Simulation summary

Formula, Space group, Case, Theory, Remark, E_vac − E_F [eV]
trigonal YGaGe, P3m1, "(11-20)-oriented surface, 4.1 Å thick film", HSE06, -, 4.2
B19 WIr, Pmma, "(001)-oriented surface, 9.6 Å thick film", r2SCAN, -, 5.1
AuIn8Bi2, -, "(100) film, ca. 8 Å thick, in the ordered crystal's own setting, outermost In sites occupied by Ga", r2SCAN, -, 3.9
ytterbium trialuminide, -, "(311) film, thickness ≈ 8 Å, Pb substituted for the outermost Al", HSE06, -, 3.7
tetragonal Nb2Pt, I4/mcm, "(101)-oriented surface, 10.0 Å thick film", r²SCAN+D3(BJ)-ATM+SOC, -, 4.3
orthorhombic YB, Cmcm, "(100)-oriented surface, 8.8 Å thick film", PBEsol, -, 3.8
rhombohedral Au2Sn3, R-3c, "(10-11)-oriented surface, 11.7 Å thick film", r²SCAN+D3(BJ), -, 4.5
rhombohedral Ti2GaC, R3m, "(11-20)-oriented surface, 6.1 Å thick film", optB88-vdW, -, 3.1
Hf2Sb, I4/mmm, "(001) surface, 4.7 Å film", r²SCAN+rVV10, -, 3.6
Ti3Ir, Fm-3m, "(110) surface, 11.0 Å film", r²SCAN+SOC, -, 4.3
tetragonal AgAl3, P4/nmm, "(100)-oriented surface, 7.2 Å thick film", TM, -, 4.1
Mn2IrN, P-6m2, "(11-20) surface, 11.9 Å film", HSEsol, doubtful: this k-mesh is coarse for a metal, 4.0
rhombohedral AgSb3, R-3m, "(11-20)-oriented surface, 12.6 Å thick film", rMS-RPBEl, -, 4.3
monoclinic HfNb5C4, C2/m, "(100)-oriented surface, 13.2 Å thick film", r2SCAN, -, 4.2
TaSiP, -, "(100) film, ca. 8 Å thick, in the ordered crystal's own setting, outermost Ta sites occupied by V", r2SCAN, doubtful, 4.9
hexagonal HfAuZn4, P6/mmm, "(11-20)-oriented surface, 4.3 Å thick film", HISS, -, 4.2
Sc6Sn2O, Fm-3m, "(111) surface, 20.5 Å film", PBEsol, -, 3.9
Sc8C2O, C2/m, "(110) surface, 16.8 Å film", HSE06, -, 3.0
tetragonal CaAu2In2, I4/mmm, "(100)-oriented surface, 4.3 Å thick film", HISS, -, 4.2
Ti2Pd, -, "(101) film, thickness ≈ 12 Å, Mg substituted for the outermost Ti", PBEsol, -, 3.3
tetragonal La3Cu2Zn, P4/mmm, "(110)-oriented surface, 7.7 Å thick film", rev-vdW-DF2, -, 3.2
tetragonal Ca6ZnAl, I4/mmm, "(100)-oriented surface, 7.9 Å thick film", WC, -, 2.0
tetragonal Ca2Pd3, P4/mbm, "(100)-oriented surface, 7.0 Å thick film", r²SCAN+rVV10+SOC, -, 3.1
tetragonal Ba8Mg, I4/mmm, "(110)-oriented surface, 10.1 Å thick film", PBEsol, -, 2.6
rhombohedral Ir2CoAl4, R-3m, "(0001)-oriented surface, 13.3 Å thick film", HISS+SOC, -, 4.5
Sc3Pt2Sn3, P-62m, "(10-10) surface, 6.4 Å film", HISS, -, 4.0
tetragonal HfCuGe2, P4/nmm, "(100)-oriented surface, 9.4 Å thick film", HSE06, -, 4.5
HfTi2N2, Immm, "(100) surface, 4.6 Å film", r2SCAN, -, 3.2
MgYTl, -, "(10-10) film, thickness ≈ 13 Å, Au substituted for the outermost Tl", LDA, -, 3.3
tetragonal Sc3Ru2Ni, P4/mmm, "(110)-oriented surface, 6.7 Å thick film", vdW-DF3-opt2, -, 4.3
Bi2SbTe, R-3m, "(11-20) surface, 6.9 Å film", r2SCAN, -, 4.5
Zr2Co3Si4, Cmce, "(110) surface, 9.6 Å film", HSE06, -, 4.4